1. the aqueous oxidation of the Si-Sb bond of SiH2(OH)-SbH2 (a cluster model of antimony-doped silicon) by H2SO5, 3 further explicit waters, etchant at 1 mol/L, its parts already together, one-step oxidation: ωB97M-V/SMD//B3LYP-D4 (remark: this method missed its lab check; a lower path may exist) gas-phase electronic energy term in the Gibbs free energy barrier ΔG‡ at 25 °C -17.9 kJ/mol, implicit-solvent correction to the activation free energy at 25 °C 44.0 kJ/mol, ZPE part of the Gibbs barrier (25 °C) -7.2 kJ/mol, ΔH‡_thermal (25 °C, excl. ZPE) 1.7 kJ/mol, entropic component of the activation free energy (−TΔS, 25 °C) 46.9 kJ/mol
2. aqueous-phase F⁻-induced B–O cleavage of the borosilicate glass model B(OH)2–OSi(OH)3, etchant at 1 mol/L, no additional explicit waters, associative path: ωB97M-V/SMD//B3LYP-D4 (remark: this method missed its lab check; with so few waters the barrier may be far off) gas-phase electronic energy term in the Gibbs free energy barrier ΔG‡ at 25 °C 111.8 kJ/mol, implicit-solvent correction to the activation free energy at 25 °C -27.1 kJ/mol, ZPE part of the Gibbs barrier (25 °C) -1.4 kJ/mol, ΔH‡_thermal (25 °C, excl. ZPE) -0.1 kJ/mol, entropic component of the activation free energy (−TΔS, 25 °C) -0.8 kJ/mol
3. O-O-bond-conserving cleavage of the Si-N bond of Si(OH)2F-NHSiH3 by anionic HO2⁻ in water (cluster model of silicon nitride), 3 additional explicit H₂O, etchant at 1 mol L⁻¹, associative reaction path: ωB97M-V/SMD//B3LYP-D4 (remark: this method missed its lab check; ωB97M-V's Si-N barriers are far below those from measured etch rates) gas-phase electronic energy term in the Gibbs free energy barrier ΔG‡ at 25 °C 49.2 kJ/mol, implicit-solvent correction to the activation free energy at 25 °C -10.5 kJ/mol, ZPE part of the Gibbs barrier (25 °C) -2.7 kJ/mol, ΔH‡_thermal (25 °C, excl. ZPE) -2.7 kJ/mol, entropic component of the activation free energy (−TΔS, 25 °C) 4.5 kJ/mol
4. In–P bond scission in aqueous In(OH)2(H2O)-PH2, a molecular model of InP, by H2O with the aid of NH3, microsolvated by 3 additional H2O, c(etchant) = 1 mol/L, bond hydrolysis: ωB97M-V/SMD//B3LYP-D4 (remark: this method missed its lab check; the metal has fewer neighbors than in many solids, so may react far more easily than its film; the metal may hold too few waters; ωB97M-V's barriers on metals are below measured ones) gas-phase electronic energy term in the Gibbs free energy barrier ΔG‡ at 25 °C 133.2 kJ/mol, implicit-solvent correction to the activation free energy at 25 °C -8.7 kJ/mol, ΔH‡_thermal (25 °C, excl. ZPE) 1.8 kJ/mol, entropic component of the activation free energy (−TΔS, 25 °C) -4.4 kJ/mol